Task: estimate the r2SCAN result for a Si dangling bond (backed by three Si, a model of the Pb1 centre) near the interface of Si4O5N2/Si(001) (1.0 Å into the Si from interface 2, total charge +1, reaction: Si-H → H in one of that atom's back bonds) (remark: one path at one site in one model; the bonds that change differ from those named; the same calculation in HSE06 missed its lab check).
Answer: transition-state energy relative to the neutral passivated site and a hole at the Si valence-band maximum 2.01 eV and energy of the final state relative to the neutral passivated site alone and a hole at the valence-band edge of Si 1.60 eV